First-principles data

Task: estimate the DFT-r2SCAN result for Cu4Be3Zn [P4/mmm].
Answer: K0 149 GPa

Task: estimate the r²SCANh result for LiAlTiO4 [Pnma].
Answer: static relative permittivity 21.3

Q: What does r²SCAN+rVV10 give for Pd6TeS8 [Fm-3m]?
A: The net magnetic moment μ is 0.00 μB per atom.

Task: estimate the r²SCAN+rVV10 result for HgHf3Te6 [R3m].
Answer: E_f -0.86 eV/atom

Q: What does r²SCAN+rVV10 give for Sn4SiTe5 [P1]?
A: The shear modulus G is 24 GPa and the E-modulus is 57 GPa.

Task: estimate the r²SCAN+rVV10 result for the (001) face of CsKIn2Sb8 [Pmn2_1].
Answer: γ_surf 0.48 J m⁻²

Task: estimate the DFT-PBEsol result for InIrS3 [I41/amd].
Answer: density 6.47 g/cm³ and signed distance to the hull of all other phases (positive above) 22 meV per atom

Q: What does DFT-r2SCAN give for NaGaSi7 [C2/m]?
A: The E_f is -0.02 eV/atom.

Q: What does DFT-r2SCAN give for the (001) surface of HfV4O12 [Pbcn]?
A: The γ_surf is 0.44 J m⁻².

Task: estimate the Boltzmann transport in two models of scattering (r²SCAN's bands fitted to HSE06's, with spin-orbit coupling) result for Ni3Hf7S14 [P-3] (temperature: 300, bands: hse06, doping: 20).
Answer: two-signed Seebeck coefficient at 300 K -286 μV/K

Task: estimate the r²SCAN+rVV10 result for Ga2Te5 [P2_1/c].
Answer: shear modulus G 11 GPa and E-modulus 29 GPa

Task: estimate the DFT-r2SCAN result for CsZnInTe3 [C2/c].
Answer: net magnetic moment μ 0.00 μB per atom

Q: What does DFT-r2SCAN give for Ca2Al2GeO7 [P-421m]?
A: The K0 is 105 GPa.

Task: estimate the HSE06+D3 result for Zn2BeO3 [Cmc2_1].
Answer: maximum phonon frequency ω_max at Γ (HSE06, no NAC) 762 cm⁻¹, HSE06 IR intensity ratio I_max/ΣI 20 %, integrated molar absorption coefficient of the strongest IR line at the HSE06 level 761 km/mol per formula unit, volume-normalised total infrared band strength at the HSE06 level 64.47 km/mol per Å³ and frequency ω of the mode with the highest IR intensity at the HSE06 level 729 cm⁻¹

Task: estimate the DFT-r2SCAN result for the (102) face of Fe2CoRh [P4/mmm].
Answer: γ_surf 2.31 J m⁻²

Q: What does r²SCAN+U, Reuss's bound at 300 K give for AlTiBO5 [P2_1/c]?
A: The KR (300 K, r2SCAN+U) is 187.1 GPa.